Relaxed structures from a DFT study of Cu substituting for Si at the coincidence interface of tetragonal MoSi2(110) with O-terminated α-quartz SiO2(0001)

They can include metastable forms and reference structures, such as a clean host or a free molecule. Learned potentials proposed many of the starting structures, and made any amorphous part.

A periodic cell (CuMo47O84Si128), relaxed in r2SCAN with the first 48 atoms held:
260
Lattice="13.5521 0 0 6.7438 11.755 0 -0.2335 0.089 22.9267" pbc="T T T"
Si 16.516 5.208 0.252
Si 14.206 8.975 0.281
Si 16.353 10.419 0.336
Si 7.395 2.476 0.444
Si 11.933 5.32 0.374
Si 7.378 5.059 0.493
Si 9.69 6.48 0.521
Si 7.354 10.395 0.459
Si 11.919 10.469 0.474
Mo 9.691 11.632 0.635
Si 2.939 2.711 0.666
Mo 9.672 3.852 0.741
Mo 14.16 3.919 0.703
Mo 7.372 7.801 0.739
Mo 16.52 7.82 0.676
Mo 18.681 11.581 0.721
Si 5.207 1.284 0.845
Mo 5.17 3.839 0.82
Si 14.221 6.475 0.783
Mo 11.906 7.844 0.814
Mo 14.148 11.671 0.774
Si 9.551 1.259 0.918
Si 5.196 6.381 0.853
Si 9.777 9.135 0.862
Si 18.684 9.075 0.961
Si 13.561 1.619 1.105
Si 11.735 5.017 20.385
Si 16.52 6.663 20.63
Si 7.005 3.799 20.745
Si 12.997 10.16 20.708
Si 10.858 0.272 20.845
Si 2.146 1.629 20.866
O 11.549 3.495 20.899
Si 7.978 8.313 20.953
O 2.802 5.294 21.49
O 13.618 8.91 21.526
O 2.365 0.235 21.636
O 16.378 7.924 21.607
O 7.434 2.557 21.688
O 6.739 5.064 21.739
O 11.591 6.006 21.662
O 17.234 10.795 21.851
O 12.468 11.173 21.883
O 11.331 1.356 22
O 8.478 7.139 22.009
O 7.2 9.367 21.969
O 1.94 2.75 22.056
Si 11.523 3.014 22.494
Si 4.031 0.563 2.947
Mo 1.801 1.885 2.883
Si 8.573 3.204 2.912
Si 13.049 3.306 2.926
Si 6.303 4.479 2.93
Si 10.806 4.502 2.856
Si 15.312 4.528 2.897
Mo 8.554 5.828 2.935
Si 10.819 7.132 2.94
Si 15.354 7.147 2.919
Si 8.516 8.412 2.935
Si 13.06 8.455 2.915
Si 8.554 11.038 2.897
Si 13.07 11.021 2.906
Si 17.549 11.034 2.888
Si 8.533 0.554 3.007
Mo 6.291 1.891 3.012
Mo 10.835 1.872 2.982
Si 4.048 3.228 2.968
Mo 4.036 5.83 3.007
Mo 13.072 5.841 2.957
Si 6.311 7.116 2.975
Si 17.537 8.421 3.018
Mo 6.298 9.727 3.012
Mo 10.788 9.746 3.018
Mo 15.326 9.729 3.003
Si 13.075 0.472 3.066
Si 5.186 1.243 5.196
Si 0.674 1.255 5.211
Si 9.716 1.257 5.203
Si 2.899 2.546 5.202
Si 7.432 2.552 5.242
Si 11.941 2.558 5.215
Mo 14.203 3.845 5.188
Mo 5.162 3.861 5.227
Mo 9.693 3.859 5.2
Si 2.9 5.168 5.227
Si 7.44 5.163 5.191
Si 11.941 5.166 5.208
Si 9.663 6.45 5.175
Si 5.148 6.461 5.207
Si 14.178 6.466 5.178
Mo 7.421 7.766 5.23
Mo 11.934 7.768 5.213
Mo 16.449 7.769 5.237
Si 5.164 9.083 5.235
Si 9.679 9.085 5.202
Si 14.2 9.091 5.195
Si 7.41 10.366 5.244
Si 11.929 10.386 5.237
Si 16.433 10.376 5.208
Mo 9.652 11.711 5.213
Mo 14.182 11.692 5.231
Mo 18.703 11.691 5.232
Mo 6.32 1.907 7.439
Si 10.806 7.109 7.442
Si 15.319 7.138 7.438
Si 4.047 0.585 7.488
Si 8.572 0.6 7.461
Si 13.057 0.605 7.467
Mo 1.766 1.902 7.455
Mo 10.816 1.928 7.46
Si 4.073 3.21 7.498
Si 8.569 3.203 7.505
Si 13.065 3.196 7.528
Si 6.283 4.503 7.495
Si 10.809 4.48 7.531
Si 15.323 4.494 7.513
Mo 4.017 5.832 7.463
Mo 8.554 5.789 7.475
Mo 13.075 5.801 7.474
Si 6.287 7.121 7.486
Si 8.547 8.406 7.488
Si 13.059 8.437 7.477
Si 17.612 8.463 7.542
Mo 6.271 9.708 7.48
Mo 10.792 9.717 7.454
Mo 15.323 9.736 7.465
Si 8.512 11.015 7.479
Si 17.581 11.048 7.495
Si 13.053 11.069 7.529
Si 2.977 2.365 9.628
Mo 18.7 11.695 9.648
Si 9.774 1.264 9.714
Si 14.145 1.266 9.678
Si 7.314 2.498 9.692
Mo 5.116 3.948 9.678
Si 7.444 5.12 9.707
Si 12.047 5.059 9.741
Si 2.929 5.273 9.73
Si 9.711 6.433 9.68
Si 5.127 6.491 9.726
Si 14.188 6.47 9.688
Mo 7.444 7.716 9.711
Mo 11.957 7.744 9.657
Mo 16.437 7.845 9.691
Si 9.732 9.032 9.734
Si 11.846 10.429 9.737
Si 16.422 10.467 9.733
Mo 9.525 11.609 9.665
Mo 14.204 11.691 9.694
Cu 5.099 1.224 9.838
Mo 9.711 3.839 9.802
Mo 14.32 3.813 9.781
Si 14.181 9.143 9.759
Si 7.359 10.321 9.768
Mo 5.134 9.134 10.208
Mo 11.949 2.47 10.78
Si 15.674 3.97 11.835
Si 6.779 0.559 11.913
O 10.019 3.69 11.928
Si 7.615 6.727 11.908
Si 16.653 8.735 11.925
Si 8.88 11.315 11.925
Si 12.303 7.591 11.983
O 3.602 3.317 12.299
O 5.442 1.337 12.489
O 18.257 8.804 12.525
O 12.496 1.984 12.583
O 8.739 5.88 12.728
O 13.6 6.985 12.761
O 7.561 11.772 12.76
O 6.312 6.671 12.925
O 15.79 9.662 12.931
O 9.58 10.194 12.853
O 15.328 4.943 13.1
O 7.653 0.237 13.246
Si 9.422 4.463 13.214
O 11.341 8.129 13.174
Si 4.527 2.416 13.308
Si 13.369 1.027 13.555
Si 5.543 7.909 13.633
Si 14.361 6.028 13.825
Si 10.451 9.295 13.852
O 8.243 3.631 14.017
Si 15.229 10.788 13.95
O 5.565 3.369 14.093
O 3.488 1.623 14.267
O 10.613 4.843 14.257
O 6.688 8.837 14.307
O 12.355 0.143 14.461
O 14.375 1.875 14.522
O 11.49 10.301 14.571
O 13.234 5.26 14.674
O 15.332 6.961 14.725
O 4.439 7.345 14.653
O 16.474 11.443 14.706
O 9.377 8.552 14.791
O 14.173 10.055 14.92
Si 6.925 3.55 14.973
Si 2.246 1.845 15.305
Si 11.768 5.112 15.352
Si 7.888 8.71 15.403
Si 17.854 11.755 15.477
Si 16.695 7.093 15.594
Si 12.725 10.243 15.619
O 6.738 4.925 15.803
O 7.017 2.298 16.007
O 2.433 3.282 15.994
O 11.44 6.485 16.157
O 10.883 1.384 16.267
O 7.62 7.39 16.256
O 7.873 10.041 16.292
O 2.316 0.647 16.389
O 11.879 3.855 16.36
O 3.386 5.724 16.403
O 12.695 11.633 16.421
O 12.499 8.947 16.527
O 18.139 10.52 16.488
O 16.548 8.371 16.572
Si 7.269 5.971 16.911
Si 6.573 1.197 17.114
Si 2.711 4.425 17.095
Si 11.315 2.61 17.217
Si 11.963 7.593 17.215
Si 8.499 11.159 17.264
O 8.628 5.369 17.54
Si 17.35 9.477 17.452
O 14.839 4.854 17.727
O 7.924 0.751 17.899
O 9.999 3.119 18.012
O 6.102 6.268 17.99
O 13.241 7.003 17.996
O 5.407 1.772 18.082
O 12.479 2.072 18.207
O 3.75 3.858 18.183
O 10.719 8.05 18.157
O 9.702 10.527 18.155
O 7.267 11.662 18.168
O 4.913 8.7 18.341
O 16.253 10.325 18.301
Si 9.352 4.458 18.654
Si 14.177 5.927 18.748
Si 5.561 7.378 19.046
Si 15.34 11.495 18.967
Si 13.247 0.945 19.076
Si 4.544 2.754 19.05
Si 10.348 9.342 19.068
O 10.563 5.321 19.305
O 15.383 6.706 19.471
O 8.219 4.061 19.722
O 13.213 5.123 19.755
O 11.717 9.816 19.775
O 14.136 10.84 19.802
O 9.573 0.617 19.938
O 3.436 1.947 19.922
O 4.435 6.668 19.934
O 6.865 7.81 19.914
O 18.897 11.817 19.902
O 0.762 1.682 20.033
O 5.609 3.504 19.993
O 9.243 8.917 20.178

A periodic cell (CuMo47O84Si128), relaxed in r2SCAN with the first 48 atoms held:
260
Lattice="13.5521 0 0 6.7438 11.755 0 -0.2335 0.089 22.9267" pbc="T T T"
Si 16.516 5.208 0.252
Si 14.206 8.975 0.281
Si 16.353 10.419 0.336
Si 7.395 2.476 0.444
Si 11.933 5.32 0.374
Si 7.378 5.059 0.493
Si 9.69 6.48 0.521
Si 7.354 10.395 0.459
Si 11.919 10.469 0.474
Mo 9.691 11.632 0.635
Si 2.939 2.711 0.666
Mo 9.672 3.852 0.741
Mo 14.16 3.919 0.703
Mo 7.372 7.801 0.739
Mo 16.52 7.82 0.676
Mo 18.681 11.581 0.721
Si 5.207 1.284 0.845
Mo 5.17 3.839 0.82
Si 14.221 6.475 0.783
Mo 11.906 7.844 0.814
Mo 14.148 11.671 0.774
Si 9.551 1.259 0.918
Si 5.196 6.381 0.853
Si 9.777 9.135 0.862
Si 18.684 9.075 0.961
Si 13.561 1.619 1.105
Si 11.735 5.017 20.385
Si 16.52 6.663 20.63
Si 7.005 3.799 20.745
Si 12.997 10.16 20.708
Si 10.858 0.272 20.845
Si 2.146 1.629 20.866
O 11.549 3.495 20.899
Si 7.978 8.313 20.953
O 2.802 5.294 21.49
O 13.618 8.91 21.526
O 2.365 0.235 21.636
O 16.378 7.924 21.607
O 7.434 2.557 21.688
O 6.739 5.064 21.739
O 11.591 6.006 21.662
O 17.234 10.795 21.851
O 12.468 11.173 21.883
O 11.331 1.356 22
O 8.478 7.139 22.009
O 7.2 9.367 21.969
O 1.94 2.75 22.056
Si 11.523 3.014 22.494
Si 4.03 0.564 2.94
Mo 1.799 1.886 2.881
Si 8.576 3.205 2.911
Si 13.046 3.307 2.928
Si 6.305 4.484 2.926
Si 10.806 4.502 2.857
Si 15.31 4.531 2.895
Mo 8.556 5.829 2.938
Si 10.82 7.131 2.94
Si 15.353 7.15 2.918
Si 8.514 8.413 2.936
Si 13.061 8.456 2.916
Si 8.55 11.039 2.889
Si 13.072 11.021 2.905
Si 17.549 11.033 2.892
Si 8.537 0.553 3.01
Mo 6.292 1.892 3.006
Mo 10.835 1.87 2.989
Si 4.049 3.23 2.962
Mo 4.036 5.834 3.007
Mo 13.073 5.842 2.956
Si 6.311 7.119 2.976
Si 17.536 8.423 3.022
Mo 6.295 9.73 3.013
Mo 10.786 9.746 3.016
Mo 15.328 9.73 3.009
Si 13.067 0.475 3.075
Si 5.187 1.247 5.183
Si 0.668 1.258 5.217
Si 9.714 1.254 5.222
Si 2.895 2.55 5.18
Si 7.437 2.554 5.222
Si 11.937 2.554 5.224
Mo 14.201 3.847 5.185
Mo 5.168 3.86 5.21
Mo 9.694 3.857 5.203
Si 7.444 5.165 5.191
Si 11.941 5.168 5.211
Si 16.451 5.171 5.225
Si 5.153 6.462 5.207
Si 9.663 6.452 5.179
Si 14.177 6.469 5.18
Mo 7.415 7.775 5.237
Mo 11.932 7.768 5.208
Mo 16.451 7.772 5.243
Si 5.16 9.088 5.242
Si 9.679 9.083 5.202
Si 14.199 9.095 5.211
Si 7.41 10.373 5.228
Si 11.93 10.382 5.221
Si 16.435 10.383 5.224
Mo 9.647 11.712 5.199
Mo 14.177 11.7 5.227
Mo 18.701 11.687 5.256
Si 4.035 0.578 7.417
Mo 1.778 1.908 7.442
Mo 6.291 1.909 7.445
Si 4.049 3.219 7.449
Mo 4.037 5.806 7.448
Si 10.817 7.112 7.441
Mo 10.787 9.725 7.447
Mo 15.287 9.754 7.447
Si 8.563 0.594 7.5
Si 13.055 0.621 7.488
Mo 10.805 1.926 7.467
Si 8.578 3.202 7.502
Si 13.067 3.203 7.524
Si 6.298 4.503 7.476
Si 10.817 4.48 7.541
Si 15.325 4.503 7.512
Mo 8.556 5.793 7.473
Mo 13.076 5.797 7.471
Si 6.285 7.101 7.509
Si 15.311 7.134 7.467
Si 8.563 8.403 7.482
Si 13.065 8.436 7.484
Si 17.546 8.439 7.509
Mo 6.277 9.711 7.504
Si 8.521 11.03 7.479
Si 13.041 11.051 7.496
Si 17.547 11.054 7.625
Si 5.114 1.264 9.624
Si 2.936 2.454 9.634
Mo 5.139 3.866 9.608
Mo 9.595 11.665 9.637
Mo 12.033 0.061 9.709
Si 0.636 1.302 9.687
Si 7.375 2.572 9.711
Si 7.463 5.111 9.721
Si 2.942 5.251 9.726
Si 9.748 6.416 9.669
Si 14.206 6.495 9.716
Mo 7.479 7.72 9.725
Mo 11.969 7.75 9.653
Mo 16.446 7.782 9.668
Si 9.745 9.036 9.734
Si 14.248 9.182 9.749
Mo 14.046 11.791 9.696
Si 9.762 1.17 9.761
Mo 9.722 3.837 9.79
Mo 14.328 3.836 9.784
Si 12.069 5.06 9.762
Si 5.112 6.462 9.77
Mo 5.171 9.14 9.811
Si 7.403 10.352 9.816
Si 11.857 10.374 9.76
Cu 16.417 10.483 10.014
Mo 11.928 2.46 10.808
Si 16.757 8.906 11.826
Si 6.728 0.545 11.941
O 10.025 3.66 11.932
Si 15.603 3.951 11.878
Si 7.651 6.733 11.927
Si 8.945 11.389 11.911
Si 12.313 7.599 11.981
O 3.522 3.27 12.317
O 5.402 1.324 12.524
O 12.499 2.022 12.624
O 18.244 8.859 12.585
O 0.87 0.097 12.733
O 8.749 5.857 12.743
O 13.598 6.994 12.774
O 9.614 10.242 12.829
O 6.327 6.721 12.906
O 15.762 9.644 12.897
O 15.301 4.936 13.135
Si 9.425 4.431 13.218
O 11.333 8.144 13.154
O 7.629 0.218 13.252
Si 4.495 2.413 13.326
Si 13.389 1.053 13.563
Si 5.537 7.943 13.635
Si 14.355 6.048 13.848
Si 10.47 9.33 13.833
Si 15.241 10.774 13.929
O 8.229 3.612 14.012
O 5.543 3.387 14.075
O 3.489 1.613 14.31
O 10.611 4.811 14.268
O 6.694 8.855 14.317
O 12.393 0.135 14.456
O 14.379 1.897 14.55
O 11.536 10.317 14.539
O 16.506 11.443 14.647
O 13.225 5.291 14.701
O 15.346 6.969 14.731
O 4.477 7.321 14.676
O 9.389 8.608 14.777
O 14.212 10.06 14.948
Si 6.906 3.538 14.963
Si 2.243 1.842 15.337
Si 11.759 5.104 15.364
Si 7.899 8.711 15.399
Si 17.869 11.753 15.448
Si 16.715 7.094 15.594
Si 12.747 10.234 15.614
O 6.73 4.902 15.811
O 6.985 2.272 15.981
O 2.443 3.273 16.031
O 10.887 1.383 16.24
O 11.405 6.467 16.174
O 7.665 7.355 16.206
O 7.867 10.006 16.34
O 2.299 0.63 16.403
O 11.89 3.847 16.369
O 3.386 5.724 16.411
O 12.488 8.922 16.49
O 18.137 10.526 16.475
O 12.693 11.604 16.451
O 16.561 8.371 16.573
Si 7.274 5.965 16.897
Si 6.56 1.189 17.112
Si 2.713 4.434 17.112
Si 11.314 2.597 17.209
Si 11.95 7.585 17.209
Si 8.494 11.143 17.285
Si 17.352 9.488 17.446
O 8.621 5.356 17.543
O 14.835 4.86 17.734
O 7.915 0.768 17.907
O 9.999 3.109 18.006
O 6.108 6.302 17.966
O 13.232 7.003 17.993
O 5.393 1.779 18.073
O 12.472 2.053 18.204
O 3.748 3.879 18.209
O 10.717 8.055 18.157
O 9.709 10.535 18.173
O 7.266 11.646 18.191
O 4.913 8.722 18.35
O 16.25 10.338 18.288
Si 9.353 4.447 18.653
Si 14.172 5.934 18.75
Si 5.559 7.391 19.039
Si 15.336 11.502 18.964
Si 13.246 0.939 19.083
Si 4.541 2.757 19.053
Si 10.35 9.341 19.073
O 10.563 5.314 19.303
O 15.376 6.712 19.477
O 8.223 4.054 19.727
O 13.213 5.128 19.76
O 11.72 9.811 19.78
O 14.137 10.84 19.802
O 9.574 0.618 19.938
O 3.436 1.945 19.924
O 4.432 6.674 19.923
O 6.863 7.812 19.916
O 18.899 11.811 19.911
O 0.759 1.684 20.036
O 5.612 3.5 19.996
O 9.246 8.915 20.184

A periodic cell (CuMo47O84Si128), relaxed in r2SCAN with the first 48 atoms held:
260
Lattice="13.5521 0 0 6.7438 11.755 0 -0.2335 0.089 22.9267" pbc="T T T"
Si 16.516 5.208 0.252
Si 14.206 8.975 0.281
Si 16.353 10.419 0.336
Si 7.395 2.476 0.444
Si 11.933 5.32 0.374
Si 7.378 5.059 0.493
Si 9.69 6.48 0.521
Si 7.354 10.395 0.459
Si 11.919 10.469 0.474
Mo 9.691 11.632 0.635
Si 2.939 2.711 0.666
Mo 9.672 3.852 0.741
Mo 14.16 3.919 0.703
Mo 7.372 7.801 0.739
Mo 16.52 7.82 0.676
Mo 18.681 11.581 0.721
Si 5.207 1.284 0.845
Mo 5.17 3.839 0.82
Si 14.221 6.475 0.783
Mo 11.906 7.844 0.814
Mo 14.148 11.671 0.774
Si 9.551 1.259 0.918
Si 5.196 6.381 0.853
Si 9.777 9.135 0.862
Si 18.684 9.075 0.961
Si 13.561 1.619 1.105
Si 11.735 5.017 20.385
Si 16.52 6.663 20.63
Si 7.005 3.799 20.745
Si 12.997 10.16 20.708
Si 10.858 0.272 20.845
Si 2.146 1.629 20.866
O 11.549 3.495 20.899
Si 7.978 8.313 20.953
O 2.802 5.294 21.49
O 13.618 8.91 21.526
O 2.365 0.235 21.636
O 16.378 7.924 21.607
O 7.434 2.557 21.688
O 6.739 5.064 21.739
O 11.591 6.006 21.662
O 17.234 10.795 21.851
O 12.468 11.173 21.883
O 11.331 1.356 22
O 8.478 7.139 22.009
O 7.2 9.367 21.969
O 1.94 2.75 22.056
Si 11.523 3.014 22.494
Si 4.031 0.562 2.941
Mo 1.8 1.884 2.881
Si 8.575 3.202 2.912
Si 13.048 3.306 2.928
Si 6.302 4.48 2.929
Si 10.807 4.502 2.858
Si 15.311 4.527 2.901
Mo 8.555 5.826 2.934
Si 10.821 7.127 2.941
Si 15.354 7.145 2.922
Si 8.515 8.41 2.936
Si 13.062 8.452 2.918
Si 8.551 11.035 2.89
Si 13.072 11.018 2.904
Si 17.548 11.031 2.888
Si 8.535 0.549 3.007
Mo 6.291 1.889 3.009
Mo 10.835 1.87 2.983
Si 4.048 3.229 2.965
Mo 4.036 5.829 3.008
Mo 13.071 5.839 2.958
Si 6.31 7.114 2.976
Si 17.534 8.417 3.023
Mo 6.297 9.725 3.012
Mo 10.788 9.743 3.017
Mo 15.327 9.726 3.004
Si 13.073 0.47 3.065
Si 5.189 1.242 5.187
Si 0.669 1.254 5.21
Si 9.716 1.254 5.205
Si 2.893 2.545 5.191
Si 7.435 2.548 5.226
Si 11.942 2.558 5.216
Mo 14.204 3.84 5.186
Mo 5.165 3.854 5.223
Mo 9.69 3.854 5.201
Si 7.442 5.159 5.194
Si 11.945 5.164 5.232
Si 16.447 5.167 5.235
Si 9.665 6.445 5.177
Si 5.145 6.458 5.208
Si 14.18 6.465 5.186
Mo 7.42 7.76 5.229
Mo 11.935 7.769 5.212
Si 5.165 9.079 5.236
Si 9.678 9.078 5.2
Si 14.203 9.084 5.204
Si 7.409 10.362 5.241
Si 11.931 10.376 5.225
Si 16.432 10.369 5.211
Mo 9.649 11.707 5.196
Mo 14.182 11.69 5.233
Mo 18.701 11.688 5.231
Mo 16.448 7.766 5.25
Si 4.037 0.571 7.413
Mo 1.774 1.885 7.448
Mo 13.06 5.793 7.443
Si 10.807 7.113 7.445
Mo 10.786 9.729 7.442
Si 8.571 0.605 7.47
Si 13.056 0.599 7.462
Mo 6.305 1.894 7.465
Mo 10.812 1.918 7.456
Si 4.042 3.21 7.465
Si 8.582 3.208 7.504
Si 6.287 4.496 7.486
Si 10.825 4.484 7.543
Si 15.292 4.497 7.533
Mo 4.02 5.814 7.468
Mo 8.549 5.785 7.477
Si 6.286 7.112 7.495
Si 15.308 7.125 7.503
Si 8.546 8.401 7.483
Si 13.065 8.402 7.503
Si 17.612 8.453 7.526
Mo 6.278 9.704 7.479
Mo 15.319 9.749 7.487
Si 8.517 11.012 7.474
Si 13.052 11.036 7.504
Si 17.582 11.044 7.501
Si 13.058 3.194 7.552
Si 5.117 1.236 9.625
Si 2.926 2.421 9.648
Mo 5.118 3.852 9.631
Mo 9.6 11.648 9.628
Mo 18.713 11.665 9.639
Si 0.606 1.208 9.664
Si 9.81 1.28 9.731
Si 7.375 2.563 9.726
Si 7.451 5.104 9.73
Si 12.101 5.115 9.744
Si 16.415 5.327 9.717
Si 5.137 6.449 9.736
Si 9.726 6.441 9.675
Mo 7.446 7.72 9.715
Mo 11.915 7.792 9.657
Mo 16.511 7.885 9.727
Si 9.722 9.036 9.718
Mo 14.127 11.736 9.699
Mo 14.299 3.716 9.81
Mo 9.74 3.859 9.797
Si 14.179 9.089 9.754
Si 7.378 10.319 9.756
Si 11.861 10.361 9.753
Si 16.402 10.49 9.754
Cu 14.231 6.431 9.919
Mo 5.144 9.114 10.225
Mo 12.027 2.492 10.765
Si 6.767 0.563 11.923
O 10.026 3.724 11.928
Si 15.653 3.963 11.851
Si 7.629 6.743 11.914
Si 8.96 11.358 11.899
Si 12.298 7.58 11.985
Si 16.658 8.759 11.96
O 3.596 3.319 12.288
O 5.43 1.331 12.505
O 18.271 8.839 12.538
O 12.522 1.978 12.572
O 0.889 0.053 12.737
O 8.748 5.907 12.749
O 13.608 6.972 12.742
O 9.634 10.205 12.81
O 6.32 6.695 12.925
O 15.787 9.681 12.957
O 15.323 4.927 13.125
Si 9.428 4.481 13.217
O 11.355 8.119 13.191
O 7.653 0.254 13.252
Si 4.527 2.428 13.306
Si 13.406 1.028 13.54
Si 5.556 7.93 13.639
Si 14.365 6.034 13.828
Si 10.479 9.313 13.84
O 8.246 3.647 14.017
Si 15.241 10.823 13.968
O 5.569 3.385 14.08
O 3.492 1.641 14.274
O 10.616 4.851 14.269
O 6.7 8.856 14.312
O 12.395 0.13 14.441
O 14.384 1.888 14.525
O 11.53 10.316 14.547
O 13.235 5.286 14.689
O 15.341 6.978 14.712
O 4.448 7.362 14.654
O 16.503 11.486 14.686
O 9.391 8.605 14.788
Si 6.926 3.559 14.967
O 14.205 10.101 14.967
Si 2.251 1.852 15.312
Si 11.768 5.13 15.362
Si 7.902 8.723 15.405
Si 17.889 11.767 15.458
Si 16.7 7.105 15.589
Si 12.736 10.263 15.628
O 6.732 4.927 15.807
O 7.014 2.301 15.996
O 2.437 3.281 16.016
O 10.935 1.4 16.247
O 11.433 6.503 16.162
O 7.651 7.381 16.227
O 7.867 10.032 16.323
O 2.32 0.64 16.381
O 11.89 3.881 16.377
O 3.385 5.731 16.393
O 12.673 11.647 16.438
O 12.498 8.96 16.523
O 18.145 10.528 16.473
O 16.553 8.38 16.57
Si 7.274 5.979 16.903
Si 6.564 1.214 17.115
Si 2.707 4.441 17.1
Si 11.326 2.624 17.216
Si 11.958 7.61 17.217
Si 8.497 11.166 17.272
Si 17.353 9.493 17.444
O 8.624 5.371 17.544
O 14.83 4.877 17.716
O 7.911 0.767 17.906
O 9.995 3.118 17.997
O 6.103 6.299 17.972
O 13.232 7.022 18.006
O 5.398 1.804 18.073
O 12.476 2.092 18.224
O 3.738 3.888 18.203
O 10.711 8.067 18.152
O 9.698 10.548 18.173
O 7.262 11.684 18.161
O 4.91 8.72 18.344
O 16.253 10.346 18.284
Si 9.351 4.454 18.651
Si 14.17 5.94 18.748
Si 5.558 7.393 19.041
Si 15.335 11.505 18.965
Si 13.243 0.957 19.08
Si 4.535 2.772 19.053
Si 10.344 9.353 19.072
O 10.561 5.316 19.305
O 15.379 6.71 19.475
O 8.217 4.053 19.718
O 13.211 5.127 19.752
O 11.717 9.819 19.777
O 14.137 10.837 19.8
O 9.571 0.619 19.94
O 3.432 1.951 19.918
O 4.432 6.675 19.925
O 6.863 7.815 19.914
O 18.895 11.819 19.899
O 0.758 1.684 20.042
O 5.604 3.51 20.001
O 9.242 8.92 20.181
